Computed values

compound; space group; case; method; remark; highest-frequency Γ mode without LO–TO splitting [1/cm]
ordered In0.5Ga0.5Se; P63mc, hexagonal; -1.5% biaxial strain in the (0001) plane; PET-OMat-S+D3(BJ) (machine-learned potential); without LO-TO splitting; 268
Pd3Si2; P-6m2, hexagonal; -; DFT (PBEsol); without LO-TO splitting; 405